First-principles data

formula  method  remark  breaking Si-H bond distance at the TS [Å]  magnitude of the imaginary vibrational wavenumber at the saddle point, slab kept rigid [cm-1]  net QTAIM charge on the adsorbate in the transition state [e]  change in forward activation energy on including zero-point energy [eV]
SiH<sub>3</sub>N(CH<sub>3</sub>)<sub>2</sub>(ads) → SiH<sub>2</sub>N(CH<sub>3</sub>)<sub>2</sub>(ads) + H(ads) on CoSi<sub>2</sub>(110) with mixed Co/Si termination  rev-vdW-DF2  it probably has a faster way to split; DFT didn't follow the whole path  1.52  37  0.06  -0.02